Simulation summary

Calculations on CsCoSnO4 in Pmmn with r2SCAN+rVV10 yield a calculated band gap of 1.9 eV.
With r2SCAN+rVV10, we obtain for KAuI3 in I4/mmm a calculated band gap of 0.4 eV.
With DD-RSH-CAM with spin-orbit coupling, we obtain for NaAgI2 in Cmmm a calculated band gap of 3.3 eV.
As measured, CoPS (pyrite-type derivative, tetragonal) has a band gap of 0.4 eV (298 K). With r2SCAN+rVV10, we obtain for pyrite-type CoPS a calculated band gap of 1.4 eV.
Calculations on Li6AcSb3 in R-3m with HSE06 hybrid DFT yield a calculated band gap of 0.7 eV.
Calculations on Ca4LaO(BO3)3 in Cm with r2SCAN meta-GGA yield a calculated band gap of 5.0 eV.
Calculations on RbLu2F7 in P63/m with HSE06 hybrid DFT yield a calculated band gap of 9.2 eV.
With HSE06 hybrid DFT, we obtain for KBeBi in P63/mmc a calculated band gap of 1.2 eV.